{"formula": "BiSbTe3", "case": "two-dimensional crystal, biaxial in-plane strain ε = -1%", "xc": "PBEsol", "electron affinity (EA) [eV]": 4.22}
{"formula": "orthorhombic Mo6BC3", "sg": "#38", "xc": "BLYP", "theoretical band gap Eg [eV]": 0.00}
{"formula": "hexagonal ordered Hf0.5Zr0.5N", "sg": "#187", "xc": "r2SCAN", "average DOS within approximately ±0.2 eV of the Fermi level [states/eV per atom]": 0.248, "mean magnitude of the group velocity on the Fermi surface [10⁵ m/s]": 4.818}
{"formula": "hexagonal Sn3Mn6ScSi3", "sg": "#187", "xc": "PBEsol", "average DOS within approximately ±0.4 eV of the Fermi level [states/eV per atom]": 0.612, "spin polarization near the Fermi level [%]": 9.57, "largest local magnetic moment (spin contribution) [μB]": 2.053}